crystal & symmetry & functional & result \\
\hline
Tl$_{2}$SnCl$_{6}$ & Fm$\bar{3}$m & r²SCAN+rVV10 & crystallographic density D$_{x}$ 5.11 g cm⁻³; energy relative to competing phases -81 meV atom⁻¹; cohesive energy (E$_{coh}$) 3.09 eV per atom \\
Ba$_{2}$Hg$_{2}$InSn & P$\bar{6}$m2 & r2SCAN meta-GGA & cell volume per atom 34 Å³/atom \\
monoclinic LaBiOS$_{2}$ & - & rev-vdW-DF2 & magnetization M 0.0 μB/atom \\
alpha-NaAlH$_{4}$ & - & r2SCAN meta-GGA & Raman shift of the strongest line from 1500 to 3000 cm⁻¹ 1810 cm⁻¹; Raman scattering efficiency of the strongest peak in the 1500–3000 cm⁻¹ range 688.5 10⁻⁹ per cm and steradian; total Raman scattering efficiency in the 1500–3000 cm⁻¹ range (excluding LO modes) 875.6 10⁻⁹ per cm and steradian; integrated intensity of the strongest Raman peak between 1500 and 3000 cm⁻¹ relative to the whole spectrum 54 % \\